Simulation summary

Q: What does DFT (r2SCAN) give for O7Si2TbY (C2)?
A: The electron effective mass in a direction tilted 24 degrees from the c axis is 0.51 mₑ, the me* (2° from [101]) is 0.56 mₑ and the conduction-band effective mass along b is 0.60 mₑ.

Task: estimate the r²SCAN+rVV10 result for BeCaCl5Na (C2/c).
Answer: me* at 11° from a 0.46 mₑ, conduction-band effective mass along b 0.48 mₑ and conduction-band effective mass at 11° from the normal to the (001) plane 0.51 mₑ

Q: What does DFT (r2SCAN) give for F7GeY (P21)?
A: The me* (3° from [10−1]) is 0.77 mₑ, the conduction-band effective mass along b is 0.81 mₑ and the me* (14° from [101]) is 0.98 mₑ.

Q: What does r²SCAN+rVV10 give for C10H16N10OS2 (P-1)?
A: The me* at 12° from a is 4.1 mₑ, the me* (23° from [1−10]) is 7.6 mₑ and the conduction-band effective mass at 16° from the normal to the (001) plane is 18 mₑ.